1. Fe1 O6 Sr2 Ta1 (No. 225): SCAN (remark: not the ground state) maximum local spin moment 4.156 μ_B
2. BaSrAu4Ag2Zn4 (C2/m), at 1.5 GPa: r2SCAN (remark: without LO-TO splitting) highest-frequency Γ mode without LO–TO splitting 181 cm-1
3. ordered MgSe0.25Te0.75 (No. 65): HSE06 calculated lowest direct bandgap 1.064 eV
4. Ni1 Zn3 (No. 139): r2SCAN calculated density 8.416 g cm⁻³, mean nearest-neighbour distance 2.550 Å, a 3.607 Å, length of lattice vector c 7.731 Å, ⟨dNN⟩ (Zn site, 12-fold coordination) 2.612 Å
5. Ag1 Cu2 (No. 63): HSE06 (remark: doubtful: it includes the strain energy of another functional's geometry) formation energy from the elements 0.08 eV per atom
6. Cd1 Ga2 O6 Si1 (No. 164): TASK effective mass of electrons 0.35 m₀
7. ordered Mg0.25Cd0.75S0.5Se0.5 (No. 160), -1% biaxial strain parallel to (0001): DSH calculated lowest direct bandgap 1.583 eV
8. In1 La1 Se2 (No. 4): PBEsol (remark: doubtful: it relaxed to a cell whose proportions differ from the given one's by over 8%) cell volume per atom 25.8 Å^3/atom